## Si3N4 on the polar faces of Al0.25Ga0.75N, N atom (bonded to 2 Si at 1.72 Å and 1 Ga at 1.89 Å; 4.9 Å from the defect's centre; 1.1 Å into the amorphous Si3N4 from the interface at the metal face (0001) of Al0.25Ga0.75N) at interstitial H (charge -1; 4.9 Å into the amorphous Si3N4 from the interface at the metal face (0001) of Al0.25Ga0.75N) in a stack
r2SCAN ΔSCF on HSE06 geometries results
remark: atoms' shifts narrowly missed their lab check; one small model of the interface
N 1s CLS vs. the same atom with the defect absent: -0.23 eV

## dried amorphous SiO₂ substrate with exposed, strained silicon sites and 1.4 × 10¹⁴ free OH groups per cm², N atom (bonded to 3 Si, and to Si of the surface) of intact adsorbed trisilylamine, surface coverage 0.69 nm⁻²
PBEsol ΔSCF on r2SCAN+rVV10 geometries results
remark: not checked against measurements; one small patch, and a learned potential made the glass; the surface is metastable, as it has a lower form; at best metastable, as a reacted form is lower
N 1s CLS relative to N coordinated to 3 Si in an isolated SiH₃(NSi₂H₆) molecule: 1.40 eV